α-quartz SiO2(0001) with 9.7 geminal silanols per nm², then modified (added HF: 0.7 per nm²), recoil ejection of F from the surface, one trajectory with 10.22 eV imparted along the outward normal to F lying 2.44 Å below the uppermost atom and held to the surface by 1 F-Si bond, 1.44 nm² surface cell at 0 K
functional: r²SCAN molecular dynamics
upward displacement of the F atom at 57.2 fs: 3.52 angstrom
upward displacement of the F atom at 70.7 fs: 4.04 angstrom

initially bare W(110), then modified (added F: 4.7 per nm²), recoil ejection of F from the surface, kick along the outward normal to the F atom, which has 2 F-W bonds to the surface and is outermost, 0.85 nm² cell at 0 K, one trajectory after a recoil of 5.708 eV
functional: r²SCAN molecular dynamics
remark: may be off, as the trajectory didn't conserve energy well
upward displacement of the F atom at 7.31 fs: 0.54 angstrom
upward displacement of the F atom at 15.82 fs: 1.07 angstrom
upward displacement of the F atom at 24.42 fs: 1.51 angstrom
upward displacement of the F atom at 37.1 fs: 2.04 angstrom
upward displacement of the F atom at 52.54 fs: 2.57 angstrom
upward displacement of the F atom at 67.38 fs: 3.01 angstrom

fluorinated MgO(111), with 13.1 bridging F per nm², recoil ejection of F from the surface, outermost F atom with 3 F-Mg bonds to the surface, 9.176 eV recoil along the outward surface normal, 0.91 nm² cell, 0 K, single trajectory
functional: r²SCAN molecular dynamics
remark: the fragment may still share charge with the slab where its flight was stopped
upward displacement of the F atom at 5.68 fs: 0.54 angstrom
upward displacement of the F atom at 11.91 fs: 1.07 angstrom
upward displacement of the F atom at 17.83 fs: 1.52 angstrom
upward displacement of the F atom at 26.1 fs: 2.05 angstrom
upward displacement of the F atom at 35.95 fs: 2.58 angstrom
upward displacement of the F atom at 45.47 fs: 3.02 angstrom